{"compound": "orthorhombic GaBa2AsTe5", "space_group": "Pnma", "method": "r²SCAN+rVV10 shifted to the HSE06 gap", "theoretical optical absorption onset relative to E_g [eV]": 0.19, "E_onset (direct absorption, α = 10/μm) [eV]": 2.11, "α at 589 nm (direct transitions only) [per μm]": 9.9, "theoretical maximum power conversion efficiency of a 0.5 μm thick solar cell from direct absorption [%]": 23.5}
{"compound": "orthorhombic InFe17O24", "space_group": "Imm2", "method": "r²SCAN+U", "average atomic basin volume of iron from Bader analysis [Å^3]": 8.6, "average atomic basin volume of indium from Bader analysis [Å^3]": 13.9, "average atomic basin volume of oxygen from Bader analysis [Å^3]": 12.4}